formula & system & theory & remark & calculated first moment of the lowest majority-spin in-gap impurity band above the VBM [eV] & calculated lower edge of the lowest majority-spin in-gap impurity band relative to the VBM [eV] & calculated upper band edge of the lowest majority-channel dopant band within the bandgap, referenced to the VBM [eV] & occupancy of the lowest majority-spin impurity band in the band gap [%] & PDOS weight on C of the lowest majority-spin in-gap impurity state [%] & localisation on the atoms neighbouring C of the lowest majority-spin in-gap impurity band [%] \\
\hline
C-doped AlN (P63mc, 6.25% of Al sites substituted, 3.0×10²¹ cm⁻³) & neutral dopant superlattice, lattice fixed at the undoped r2SCAN value, C$_s$ site, without SOC & HSE06 on r2SCAN geometries & not checked against measurements & 0.50 & 0.21 & 0.66 & 100 & 2 & 64 \\